| compound | space group | system | theory | surface energy relative to the bulk and H2 molecules [J/m²] |
|---|---|---|---|---|
| SiGe | C2/c | (001) surface, 5.6 Å film, hydrogen-capped | GGA-PBEsol | 0.433 |